Simulation summary

According to HSE06, Ca2MgVO4 (Cmmm) (remark: not the ground state) has an average volume per atom of 11.8 Å^3/atom. At the r2SCAN level, Cd4Co (I4/m) shows an average volume per atom of 18.7 Å^3/atom. At the SCAN level, AgAl7 (P2/m) shows an average volume per atom of 16.1 Å^3/atom. According to PBEsol, BeHg2Te3 (Cmc21) has an average volume per atom of 29.5 Å^3/atom. At the PET-MAD-S 1.6 (machine-learned potential) level, BaMgAu2In2 (P-3m1) shows an average volume per atom of 25.5 Å^3/atom. At the HSE06 level, Sc2Ir3Zn (P-3m1) shows an average volume per atom of 15.4 Å^3/atom. At the r2SCAN level, Cs2CaMnBr6 (P-3m1) shows an average volume per atom of 35.7 Å^3/atom. At the PBEsol level, Zr3SiO (Cmcm) shows an average volume per atom of 16.1 Å^3/atom. According to HSE06, Cs4Cu3Ag (Pmm2) has an average volume per atom of 43.5 Å^3/atom. According to r2SCAN, Sr6In2GaSi3 (C2) has an average volume per atom of 31.2 Å^3/atom. According to TM, MoSi (Pm-3m) has an average volume per atom of 13.8 Å^3/atom. At the HSE06+D3(BJ) level, TaMoS3Te (P3m1) shows an average volume per atom of 18.8 Å^3/atom.